Simulation summary

ordered LiTa<sub>1.75</sub>Nb<sub>1.25</sub>O<sub>8</sub> (space group P1) | r2SCAN | mean Ta–neighbor distance (5 nearest neighbors): 1.962 Å
Ta<sub>3</sub>CaO<sub>8</sub> (space group Cm) | r2SCAN | mean Ta–neighbor distance (5 nearest neighbors): 1.992 Å